Computed values

| Crystal | Case | Functional | Remark | Core-level C 1s binding energy (from the vacuum level of the adsorbate-free surface, calibrated to one measured line) [eV] |
|---|---|---|---|---|
| dried amorphous SiO2, with strained, exposed Si and 1.4 free OH per nm² | C atom (in C4H10O3P; bonded to 2 H, C and P) of reacted BuPO3H2 (split into C4H10O3P (on Si) and H (on O)), coverage 0.69 per nm² | r2SCAN ΔSCF on r2SCAN+rVV10 geometries | its lab check passed, but had no case like this; one small patch, and a learned potential made the glass; the surface is metastable, as it has a lower form; other products may be lower | 291.10 |